Calculated properties

According to TPSS, FeNbO₄ (iron(III) niobate) (space group I-4m2, tetragonal) (remark: not the ground state; doubtful: it includes the strain energy of another functional's geometry) has a formation energy per atom of -1.89 eV/atom.
At the PW91 level, Cd2SSe (space group P3m1) (P3m1 order with 17% unlike pairs) (remark: doubtful: it includes the strain energy of another functional's geometry) shows a formation energy per atom of -0.62 eV/atom.
At the PET-OMat-S (machine-learned potential) level, B₂NAs (space group P-6m2, hexagonal) (remark: doubtful: it includes the strain energy of another functional's geometry) shows a formation energy per atom of 0.70 eV/atom.
According to PET-MAD-S 1.6 (machine-learned potential), Ge₅Sn₇ (space group Cm, monoclinic) has a formation energy per atom of 0.07 eV/atom.
At the MACE-MPA-0 (machine-learned potential) level, NaInSi₂O₆ pyroxene shows a formation energy per atom of -2.55 eV/atom.
At the DFT (PBEsol) level, TaWCN (space group P3m1, trigonal) shows a formation energy per atom of -0.71 eV/atom.
At the DFT (PBE) level, ScInGa₂O₆ (space group R3, rhombohedral) shows a formation energy per atom of -2.14 eV/atom.
At the DFT (PBE) level, Fe₇Pt₈Pd (space group Cmmm, orthorhombic) (remark: doubtful: it includes the strain energy of another functional's geometry) shows a formation energy per atom of -0.21 eV/atom.